Computed values

When BaCaTi2O6 (barium calcium titanium oxide) (No. 38) (-1% biaxial strain in the (001) plane) is calculated with GGA-PBE, the lowest zone-center optical phonon frequency (negative if imaginary) is 49.74 cm-1, the ⟨ε∞⟩ is 5.689 and the n_avg (long-wavelength limit, mean over directions) is 2.385.